First-principles data

When gaseous Mg(SiMe3)Cl (name: chloro(trimethylsilyl)magnesium) is calculated with CCSD(T)//ωB97X-D3(BJ) (remark: not checked against measurements), the vertical ionization energy is 8.62 eV, the adiabatic ionization energy is 7.95 eV, the adiabatic electron affinity is 0.65 eV and the anion vertical detachment energy is 1.27 eV.
We ran r2SCAN+rVV10 on rescaled r2SCAN geometries on chlorine interstitial migration in Mo₂C in Pbcn (remark: not checked against measurements; the lowest interstitial has a host atom off its site, which may take a high barrier to reach; in the undisturbed crystal it would dissolve less, bind to vacancies more strongly and perhaps move faster; the small cell strains the saddle, raising its energy; reaching this path from the most stable site may cost more) and found that its migration barrier for diffusion within the (010) plane (without zero-point energy) is 2.25 eV and its migration barrier for diffusion within the (010) plane (with zero-point energy from r2SCAN) is 2.23 eV.